Calculated properties

TiPd3Zn2 (001) (space group P2/m) | r2SCAN | work function: 4.48 eV
CrSeS (110) (space group Imma) | r2SCAN | work function: 5.81 eV